## KGe2SiP3 [#26]
r2SCAN+rVV10 results
magnetic moment: 0.0 μB/atom

## Sc2SbTe2 [#166]
r2SCAN+rVV10 results
magnetic moment: 0.0 μB/atom

## Tc3B4C [#187]
r2SCAN results
magnetic moment: 0.0 μB/atom

## Nb2OsIrSn2 [R3m]
LDA results
magnetic moment: 0.0 μB/atom

## NbO2(ClO2) [#4]
r2SCAN+D4 results
magnetic moment: 0.0 μB/atom

## Ge(NH3)Br2 [#8]
r2SCAN+rVV10 results
magnetic moment: 0.0 μB/atom

## intermetallic LiAl2 [#129]
PBEsol results
magnetic moment: 0.0 μB/atom

## InOCl [#59]
vdW-DF3-opt2 results
magnetic moment: 0.0 μB/atom

## cesium cadmium telluride (Cs6CdTe4) [#186]
r2SCAN+rVV10 results
magnetic moment: 0.0 μB/atom

## Li2HgBr4 [Pmn21]
r2SCAN+rVV10 results
magnetic moment: 0.0 μB/atom

## intermetallic BaCu2Ga [#194]
r2SCAN+rVV10 results
magnetic moment: 0.0 μB/atom

## yttrium technetium hydride (Y2TcH5) [#107]
r2SCAN results
magnetic moment: 0.0 μB/atom

## HgZnGeS4 [#82]
r2SCAN results
magnetic moment: 0.0 μB/atom

## tetragonal BaSnF4
rev-vdW-DF2 results
magnetic moment: 0.0 μB/atom

## intermetallic TiMo2 [#164]
r2SCAN results
magnetic moment: 0.0 μB/atom

## intermetallic La4YTh [#194]
r2SCAN results
remark: the magnetic order is undecided
magnetic moment: 0.1 μB/atom

## Lu3Si3C2H [P-62m]
r2SCAN results
magnetic moment: 0.0 μB/atom

## half-Heusler LiGaSn
r2SCAN results
magnetic moment: 0.0 μB/atom

## SnSb2Te [R3m]
r2SCAN+rVV10 results
magnetic moment: 0.0 μB/atom

## KNaTe [P4/nmm]
r2SCAN+rVV10 results
magnetic moment: 0.0 μB/atom

## lithium niobium tungsten oxide (LiNbWO6) [#146]
HSE06 results
magnetic moment: 0.0 μB/atom

## BN [#194]
r2SCAN results
magnetic moment: 0.0 μB/atom

## A-site-ordered perovskite CaCu3Mn4O12
r2SCAN+U results
magnetic moment: 0.5 μB/atom

## B2 ZrPd [Pm-3m]
r2SCAN results
magnetic moment: 0.0 μB/atom